Relaxed structures from a DFT study of the reaction Al(N(CH3)2)3* → Al(N(CH3)2)2* + N(CH3)2* on Al/Ni-terminated NiAl(110) precovered with 6.1 Cl per nm²

They can include metastable forms and reference structures, such as a clean host or a free molecule. Learned potentials proposed many of the starting structures, and made any amorphous part.

A slab (Al56Cl10Ni56), relaxed in rev-vdW-DF2 with the first 56 atoms held:
122
Lattice="14.112 0 0 -4.704 11.6418 0 0 0 25" pbc="T T F"
Ni 0 0 6
Ni 7.056 0 6
Al 4.704 0.832 6
Al 11.76 0.832 6
Ni 2.352 1.663 6
Ni 9.408 1.663 6
Al 0 2.495 6
Al 7.056 2.495 6
Ni 4.704 3.326 6
Ni 11.76 3.326 6
Al 2.352 4.158 6
Al 9.408 4.158 6
Ni 0 4.989 6
Ni 7.056 4.989 6
Al -2.352 5.821 6
Al 4.704 5.821 6
Ni 2.352 6.652 6
Ni 9.408 6.652 6
Al 0 7.484 6
Al 7.056 7.484 6
Ni -2.352 8.316 6
Ni 4.704 8.316 6
Al 2.352 9.147 6
Al 9.408 9.147 6
Ni 0 9.979 6
Ni 7.056 9.979 6
Al -2.352 10.81 6
Al 4.704 10.81 6
Ni 3.528 0 8.037
Ni 10.584 0 8.037
Al 1.176 0.832 8.037
Al 8.232 0.832 8.037
Ni 5.88 1.663 8.037
Ni 12.936 1.663 8.037
Al 3.528 2.495 8.037
Al 10.584 2.495 8.037
Ni 1.176 3.326 8.037
Ni 8.232 3.326 8.037
Al -1.176 4.158 8.037
Al 5.88 4.158 8.037
Ni 3.528 4.989 8.037
Ni 10.584 4.989 8.037
Al 1.176 5.821 8.037
Al 8.232 5.821 8.037
Ni -1.176 6.652 8.037
Ni 5.88 6.652 8.037
Al 3.528 7.484 8.037
Al 10.584 7.484 8.037
Ni 1.176 8.316 8.037
Ni 8.232 8.316 8.037
Al -1.176 9.147 8.037
Al 5.88 9.147 8.037
Ni -3.528 9.979 8.037
Ni 3.528 9.979 8.037
Al 1.176 10.81 8.037
Al 8.232 10.81 8.037
Al 4.723 0.834 10.018
Al 11.766 0.807 10.019
Al -0.009 2.479 10.037
Al 9.408 4.129 10.046
Al 4.722 5.829 10.04
Al 11.765 5.798 10.044
Al 7.081 7.468 10.012
Ni 4.74 8.329 10.011
Al 2.371 9.132 10.031
Al 9.397 9.107 10.044
Al -2.353 10.782 10.001
Al 4.705 10.796 9.989
Ni 2.362 1.647 10.073
Ni 9.401 1.644 10.093
Al 7.073 2.476 10.062
Ni 4.755 3.342 10.125
Ni 11.767 3.302 10.123
Al 2.376 4.164 10.066
Ni 7.071 4.966 10.096
Ni 9.418 6.607 10.071
Al 0.017 7.486 10.054
Ni -2.352 8.311 10.145
Ni 7.055 9.955 10.052
Ni 2.342 11.631 10.118
Ni 9.383 11.593 10.102
Ni 0.032 5.003 10.18
Ni 2.343 6.631 10.173
Ni 0.033 9.989 10.171
Ni 1.132 3.341 11.937
Ni -1.169 6.63 11.926
Ni 5.955 6.715 11.923
Ni -3.592 9.971 11.923
Ni 3.586 10.005 11.916
Ni -1.162 11.622 11.856
Ni 5.858 11.573 11.875
Ni 12.89 1.592 11.954
Ni 5.827 1.711 11.964
Ni 8.208 3.361 12.005
Ni 10.523 4.975 11.951
Ni 3.572 5.07 11.982
Ni 1.29 8.271 11.966
Ni 8.183 8.284 11.98
Al 1.167 0.833 12.059
Al 3.516 2.502 12.092
Al 3.627 7.541 12.133
Al 8.269 0.771 12.163
Al 10.583 2.449 12.15
Al -1.159 4.117 12.165
Al 5.927 4.189 12.222
Al 8.227 5.84 12.209
Al 10.488 7.492 12.199
Al -1.14 9.112 12.21
Al 5.873 9.14 12.244
Al 8.204 10.702 12.253
Al 1.247 10.799 12.3
Al 1.192 5.817 12.409
Cl -2.232 10.626 13.794
Cl 1.916 2.278 13.906
Cl 8.862 2.205 13.979
Cl 11.544 4.08 14
Cl -2.115 7.322 13.977
Cl 0.682 9.123 14.01
Cl 13.005 0.51 14.076
Cl 5.872 0.747 14.054
Cl 4.577 4.49 14.065
Cl 1.103 5.678 14.585
